First-principles data

Q: What does r²SCAN give for Cu2UO2(PO4)2 in C2/m?
A: The 44 component of the elastic stiffness tensor in Voigt notation is 33.3 GPa, the 55 component of the elastic stiffness tensor in Voigt notation is 32.5 GPa, the 66 component of the elastic stiffness tensor in Voigt notation is 44.9 GPa, the 15 component of the elastic stiffness tensor in Voigt notation is -15.7 GPa, the 25 component of the elastic stiffness tensor in Voigt notation is -33.4 GPa and the 35 component of the elastic stiffness tensor in Voigt notation is -40.0 GPa.

Task: estimate the r²SCAN result for MoPd₆In in P4/mmm.
Answer: density of states at the Fermi level 0.43 per eV per atom

Task: estimate the r²SCAN result for TaNbVMo in Imm2.
Answer: formation energy from the elements -0.07 eV per atom

Q: What does r2SCAN+rVV10 give for C6H6Cl2FeN2S2 in C2/c?
A: The number of electrons in occupied 3d states per Fe atom is 6.2, the band center ε_3d − E_VBM of occupied Fe states is -3.28 eV, the number of electrons in occupied 2p states per C atom is 2.8, the band center ε_2p − E_VBM of occupied C states is -6.76 eV, the number of electrons in occupied 2p states per N atom is 3.5 and the band center ε_2p − E_VBM of occupied N states is -6.33 eV.